compound; symmetry; case; functional; result
α-bismuth(III) telluride; -; Cl_i; r2SCAN+rVV10; "net atomic charge of Cl from Bader analysis, defect charge state +1 -0.64 e; net atomic charge of Cl from Bader analysis, defect charge state -1 -0.71 e"
rhombohedral barium titanium oxide; R3m, No. 160; Cl_O; r²SCAN; net atomic charge of Cl from Bader analysis, defect charge state +1 -0.72 e